With r2SCAN meta-GGA, we obtain for HfTa₃N₄ in No. 187 a density of 14.63 g/cm³, an energy above competing phases of 150 meV/atom, a cohesive energy of 7.52 eV/atom and a states at Fermi level of 0.42 per eV per atom.